{"compound": "gas-phase reaction CHF3 → CF3 + H", "method": "optB88-vdW//PBE0-D3(BJ)", "remark": "not checked against measurements", "298 K enthalpy of reaction [kJ mol⁻¹]": 430.6}
{"compound": "rutile TiO₂", "system": "(001) epilayer, in-plane strain ε_∥ = +0.5%, space group I212121, rutile prototype axes a ≤ b", "method": "PBEsol", "remark": "the same calculation in r2SCAN+rVV10 missed its lab check; its symmetry isn't settled; r2SCAN+rVV10 missed a lab check of how strain shifts anatase's soft mode; undoped rutile TiO2 comes out much too soft", "polar soft-mode frequency ω_SM along a [cm-1]": 92, "wavenumber of the soft transverse optical phonon polarised along b [cm-1]": 92, "frequency of the soft mode polarized along c [cm-1]": 82, "soft-mode dielectric strength normalised to the sum over all polar phonons (E ∥ a)": 0.13, "b-axis soft-mode contribution normalized to the b-axis ionic dielectric constant": 0.13, "soft-mode fraction of the ionic dielectric constant along c": 0.94}
{"compound": "B4 ZnO", "system": "oxygen self-interstitial, ground-state structure at each charge state q", "method": "HSE06", "remark": "not checked against measurements", "relaxation volume ΔV_rel of the 0 charge state [Å^3]": 11.2, "dE_f/dε for biaxial strain in the (001) plane, tension positive, q = 0 [meV/%]": -125, "minimum ∂E_form/∂ε over orientations, uniaxial tension along [100] with lateral relaxation, charge state 0 [meV/%]": -46, "highest slope of formation energy vs. tensile strain among defect orientations, uniaxial stress along [100], charge 0 [meV/%]": -14}
{"compound": "diamond-cubic Ge", "space_group": "Fd-3m", "system": "Pt on Ge's site, net spin 0 μB at charge 0 and 1 μB at charge -1", "method": "HISS", "remark": "the spin is unsure; other motions may carry the capture; the carrier changes its orbital on the way; such barriers missed their lab check, and real ones can be far lower", "ΔE_b for h⁺ capture (Marcus), initial charge state -1 [eV]": 0.30}
{"compound": "theta-Al₂O₃", "system": "oxygen–aluminum divacancy, charge -2, spin 1/2, on the Al site with 4 O at a mean 1.77 Å and the O site with 3 Al at a mean 1.83 Å, about Cs symmetry, nucleus: Al with 4 O at 1.75 to 1.81 Å, 3.29 Å from the atom with the most spin", "method": "PBEsol on HSE06 geometries", "²⁷Al quadrupolar coupling constant [MHz]": 6.15, "local spin population from Voronoi analysis [electrons]": 0.010}
{"compound": "fluorinated monoclinic HfO₂(-111) surface (18.3 F/nm²)", "system": "Mo atom (bonded to 6 C) of intact adsorbed Mo(CO)6, surface coverage 0.76 nm⁻²", "method": "PBEsol ΔSCF on r²SCAN+rVV10 geometries", "remark": "not checked against measurements; the surface is metastable, as it has a lower form; a bond of the surface opens; less sure for a transition metal in a compound", "core-level Mo 3d5/2 binding-energy shift (relative to Mo bonded to 6 C in gaseous hexacarbonylmolybdenum) [eV]": -0.16}
{"compound": "Si-doped InGaZnO₄ (R3m, 11.1% of Zn sites substituted, 1.4×10²¹ cm⁻³)", "system": "Ga and Zn on separate crystal planes, periodically arranged neutral dopants, cell fixed to the undoped r2SCAN one, spin-orbit interaction omitted", "method": "HSE06 on r²SCAN geometries", "remark": "not checked against measurements", "E_V(doped) − E_V(undoped) with the host cores aligned [eV]": -0.141, "Bloch character retained by the valence band edge [%]": 56, "proportion of the VBM wavefunction residing on Si [%]": 0.1, "host-core-aligned shift of the conduction band minimum (CBM) with doping [eV]": -0.356, "spectral weight P_Km(k) of the conduction band edge state [%]": 98, "percentage contribution of silicon to the conduction band minimum (CBM) [%]": 0.7}
{"compound": "gas-phase reaction Mo(CO)3 → Mo(CO)2 + CO", "method": "a collision-limit estimate on PBE0-D3(BJ)", "remark": "not checked against measurements", "log10 of the upper limit to the high-pressure-limit rate constant (s⁻¹) at 200 °C": -10.3, "log10 of the upper limit to the high-pressure-limit rate constant (s⁻¹) at 300 °C": -5.2, "log10 of the upper limit to the high-pressure-limit rate constant (s⁻¹) at 400 °C": -1.6}
{"compound": "gaseous ZnCl2(NMe3)", "system": "name: dichloro(trimethylamine)zinc", "method": "binary-encounter-Bethe (BEB) theory on Hartree-Fock orbitals with an ωB97M-V threshold", "remark": "not checked against measurements", "maximum total electron-impact ionization cross section [Å²]": 19.1, "electron kinetic energy at the ionisation cross-section peak (E_peak) [eV]": 76}
{"compound": "O vacancy with extra NH, near the a-Al₂O₃/a-InGaZnO₄ interface", "system": "within non-crystalline Al₂O₃, 0.4 Å from interface no. 2", "method": "HSE06", "remark": "one site in one model; a metastable level; the passivant doesn't stay bonded at the defect; includes a wider rearrangement of the stack; an unsure charge correction; this method missed its lab check", "E_t − E_v (+3/+2), a-InGaZnO₄ [eV]": 2.57}
{"compound": "MoCl₂ on Mo/N-terminated β-Mo₂N(001)", "method": "rev-vdW-DF2", "shortest bond from adsorbate Mo to surface Mo [angstrom]": 2.28, "shortest adsorbate-to-substrate Cl–Mo bond distance [angstrom]": 2.51, "adsorbate Mo–Cl bond length [angstrom]": 2.38}
{"compound": "a C dangling bond (backed by three C, a C on a Si site of the top layer) near the interface of SiO2 on the polar faces of 4H-SiC (model 4)", "system": "0.9 Å into the 4H-SiC from interface 1, the Si face, (0001), of 4H-SiC against SiO2, total charge 0, reaction: C-H + H2O → C-OH + H2", "method": "HISS", "remark": "one path at one site in one model; not checked against measurements", "activation energy of the forward reaction [eV]": 5.16}
{"compound": "SiO₂(101) (α-cristobalite, single SiOH: 4.9 nm⁻²)", "system": "O atom (in C2H6GaO3; bonded to H and O; accepting 2 H bonds from O, donating an H bond to O) of the adsorbed product of the step O-GaMe2* + O3 → O-GaMe(CH2-OOOH)* (earlier: GaMe3 binds at O-H and loses Me as CH4), surface coverage 0.61 nm⁻²", "method": "r²SCAN+rVV10", "remark": "the product may have lower forms", "d_O-H [angstrom]": 1.00, "bond length d(O-O) [angstrom]": 1.46, "closest H···acceptor contact distance in hydrogen bonds received from O–H groups [angstrom]": 1.81, "donated H-bond length (H···O) [angstrom]": 1.63, "Δz above the uppermost heavy atom of the adsorbate-free surface [angstrom]": 1.0}
{"compound": "rutile SnO₂", "space_group": "#136", "system": "iron on the tin site, charge -1, spin 5/2, about D2h symmetry, nucleus: O with 2 Sn at 2.04 Å and 1 Fe at 2.05 Å, 2.05 Å from the atom with the most spin, mean of 2 alike", "method": "HSE06", "oxygen-17 hyperfine interaction tensor eigenvalue closest to zero [MHz]": -11.0, "intermediate-magnitude principal value of the ¹⁷O hyperfine tensor [MHz]": -12.6, "largest-magnitude principal value of the ¹⁷O hyperfine tensor [MHz]": -18.1, "core spin-polarisation contribution to A_iso(¹⁷O) [MHz]": 2.02}
{"compound": "zinc-blende SiGe", "space_group": "F-43m", "system": "interstitial H, an ordered alloy, charge 0, spin 1/2, about C3v symmetry, nucleus: Si with 1 H at 1.58 Å and 4 Ge at 2.39 to 2.75 Å, 2.75 Å from the atom with the most spin", "method": "HSE06", "remark": "this charge is never the stable one; probably depends on the cell's size; sensitive to the k-mesh", "local spin population from Voronoi analysis [electrons]": 0.037, "net p-electron spin within the atom's projector augmented-wave sphere [electrons]": -0.008, "N_d↑ − N_d↓ in the atom's PAW sphere [electrons]": 0.014}
{"compound": "InGaZnO₄ (amorphous, low density, 5.24 g/cm³)", "system": "Zn atom (neighbours O at 1.85, 1.86 and 2.00 Å; nearest metal Ga at 2.72 Å; 4.1 Å from the defect) at an O vacancy (charge +1; the missing O was bonded to 1 In, 1 Ga and 1 Zn; nearest metals In at 1.8 Å, Zn at 2.1 Å, Ga at 2.8 Å, In at 3.0 Å and Ga at 3.3 Å)", "method": "HSE06 on r²SCAN geometries", "remark": "a learned potential made the glass; this form is never the stable one in HSE06", "atomic s spin population ρ_s in the PAW sphere [electrons]": 0.005, "α minus β p-electron population in the atom's PAW sphere [electrons]": 0.003, "d component of the site-projected spin magnetisation (PAW sphere) [electrons]": 0.000}
{"compound": "cubic Sc₂O₃", "system": "complex of hydrogen in an interstitial position and fluorine on the oxygen site, ground-state structure at each charge state q", "method": "DD-r²SCAN", "remark": "the pair may not be bound; not checked against measurements", "lowest principal value of the elastic dipole tensor for q = +2, E_F = E_VBM (positive = expansive) [eV]": 3.0, "second-largest principal value of the elastic dipole tensor P_ij at q = +2 with the Fermi level at the valence band edge (positive sign for expansion) [eV]": 4.8, "maximum eigenvalue of the elastic dipole tensor P_ij for q = +2 and E_F = E_VBM (positive = expansive) [eV]": 7.2}
{"compound": "In₂O₃ in the amorphous state", "system": "In atom (bonded to 5 O; 2.81 Å from the defect) at interstitial H (charge -1; as H on metal; nearest metals In at 1.9 Å, In at 2.0 Å, In at 2.8 Å, In at 2.8 Å and In at 3.3 Å)", "method": "r2SCAN", "remark": "not checked against measurements; a learned potential made the glass; usually not the lowest form at this charge; without the cell's charged background, about 0.2 eV higher per unit of positive charge; with the core hole its sign may differ", "initial-state ΔBE(In 1s) vs. the In mean in the defect-free film [eV]": -0.17, "In 1s binding energy shift without final-state effects, relative to the same atom in the absence of the defect [eV]": -0.09}
{"compound": "uncovered (111) face of CoSi₂ with a terminal silicon–cobalt–silicon trilayer", "system": "surface Co atom (bonded to 7 Si, and to C of the adsorbate; 0.5 Å below the adsorbate-free surface's top heavy atom) beside intact adsorbed CH2, surface coverage 0.91 nm⁻²", "method": "PBEsol ΔSCF on r²SCAN+rVV10 geometries", "remark": "its lab check passed, but had no case like this", "XPS chemical shift of Co 2p3/2 from the substrate component [eV]": -0.16}
{"compound": "β-Si₃N₄", "space_group": "#176", "system": "tantalum on the silicon site, charge 0, spin 1/2, about Cs symmetry, nucleus: Ta with 5 N at 1.94 to 2.73 Å, part of the defect and with the most spin", "method": "HSE06", "remark": "transition-metal guests' couplings missed their lab check; much of the isotropic part may be the PAW potential's error; the PAW potential made test molecules' isotropic parts too large; the orbital term is left out, and may be large; the isotropic part lacks core polarization; in a test radical the isotropic part was over 25% off the all-electron value", "Fermi contact term of the ¹⁸¹Ta hyperfine coupling [MHz]": -248}
{"compound": "Cu₂O(100) with a bridging OH density of 5.6 nm⁻², as a model of the native oxide on Cu", "system": "reaction butanal → butanal* (bound by its C and its O), A = 1.43 nm² per cell", "method": "optB88-vdW//r²SCAN+rVV10", "remark": "r2SCAN+rVV10 missed its lab check on barriers", "activation barrier from the adsorbed state [eV]": 0.88, "energy of the transition state with respect to the separated reactants [eV]": 0.12}
{"compound": "single Cu adatom at a B-type step on Cu(111)", "method": "r²SCAN+rVV10", "energy change for attachment to the step from the lower terrace, relative to the terrace site [eV]": -0.701}
{"compound": "amorphous In-Ga-Zn oxide (In:Ga:Zn = 2:1:1)", "system": "In atom (with a share of the trapped electrons; neighbours O at 2.18, 2.20, 2.22 and 2.23 Å; nearest metal In at 3.09 Å; 2.04 Å from the defect) at an O vacancy (charge 0; the missing O was bonded to 3 In and 1 Zn; nearest metals In at 1.8 Å, In at 2.0 Å, Zn at 2.1 Å, In at 2.6 Å and Ga at 3.3 Å)", "method": "LAK ΔSCF on r²SCAN geometries", "remark": "not checked against measurements; a learned potential made the glass", "In 3d chemical shift in binding energy, referenced to the average of all In sites in the defect-free film [eV]": -0.20}
{"compound": "amorphous In-Ga-Zn oxide (In:Ga:Zn = 3:1:1)", "system": "O atom (bonded to 3 In and 1 Ga at 1.86 to 2.57 Å), defect-free, quenched sample 4", "method": "r²SCAN with semicore states", "remark": "such values missed their lab check; a learned potential made the glass", "electric quadrupole coupling constant C_Q of the O-17 nucleus [MHz]": 2.95}